Computed values

At the mTASK level, ordered Mg0.6Hg0.4S [I-4m2] (at the lattice parameters of Mg3Hg2Se5) shows a me* of 0.40 m0.